Computed values

## InGaZnO4 (amorphous, low density, 4.75 g/cm³), Ga atom (neighbours O at 1.80, 1.82, 1.86 and 1.88 Å; nearest metal Ga at 2.75 Å; 4.09 Å from the defect) at interstitial H (charge 0; as H on metal; nearest metals Zn at 1.6 Å, Ga at 3.5 Å, Ga at 4.1 Å, Ga at 4.2 Å and In at 4.4 Å)
DFT-r2SCAN results
remark: a learned potential made the glass; this form is never the stable one in HSE06
local s spin magnetization inside the PAW sphere: 0.000 electrons
p-projected spin density integrated over the atomic PAW sphere: 0.002 electrons
d spin density integrated over the atom's PAW sphere: 0.003 electrons